Crystal  Space group  System  Method  Remark  Surface energy [J m⁻²]  observed
TeO3  Pnma  (100) facet, 13.2 Å thick film  PBE  -  1.1  -
B2 NiAl  Pm-3m  (110) facet, 12.1 Å thick film  PET-OMat-S (machine-learned potential)  -  1.6  -
PdTe2  P-3m1  (11-20) surface, 10.1 Å film  PBEsol  -  0.7  -
Cu3Al  Pmmn  (100) facet, 4.2 Å thick film  LDA  doubtful: it includes the strain energy of another functional's geometry  1.7  -
β-Co  -  (001) facet, 10.4 Å thick film  MACE-MPA-0 (machine-learned potential)  -  2.6  Co (Fm-3m): mean surface energy = 2.282 J/m² (high temperature, near melting point)
orthorhombic PdGe  -  (001) facet, 6.3 Å thick film  PET-MAD-S 1.6 (machine-learned potential)  -  1.2  -
ordered Zr0.5Ti0.5GeSi  F222  (110) facet, 6.6 Å thick film  PBEsol  doubtful: it includes the strain energy of another functional's geometry  1.8  -
TiGeO4  I41/a  (001) facet, 10.2 Å thick film  SevenNet-0 (machine-learned potential)  doubtful: the cells may differ in a second way, such as a distortion that only some of them made, so their differences needn't come from the stated change  0.1  -
L10 PdPt  P4/mmm  (110) facet, 9.7 Å thick film  rev-vdW-DF2  doubtful: it includes the strain energy of another functional's geometry  2.1  -
ferroelectric orthorhombic ZrO2  -  (100) facet, 10.5 Å thick film  SevenNet-l3i5+D3(BJ) (machine-learned potential)  -  1.5  ZrO2 (amorphous): mean surface energy = 0.7 J/m² (surface enthalpy, derived from experimental data)
Th3Si2  P4/mbm  (101) facet, 3.6 Å thick film  r2SCAN+SOC  doubtful: it includes the strain energy of another functional's geometry  1.6  -
ordered Mg0.5Zn0.5O  R-3m  (11-20) facet, 6.0 Å thick film  MACE-MPA-0+D3(BJ) (machine-learned potential)  -  2.1  -
LiBaBi  P-6m2  (11-20) surface, 9.7 Å film  PBE  doubtful: it includes the strain energy of another functional's geometry  0.6  -
orthorhombic FeTe2  -  (010) facet, 15.4 Å thick film  PW91  doubtful: it includes the strain energy of another functional's geometry  1.0  -
ordered In0.6Al0.4As0.2Sb0.8  R3m  (11-20) facet, 4.4 Å thick film  PET-OMat-S (machine-learned potential)  -  0.3  -
CoNi2Cu  Pmm2  (110) facet, 6.0 Å thick film  WC  doubtful: it includes the strain energy of another functional's geometry  2.4  -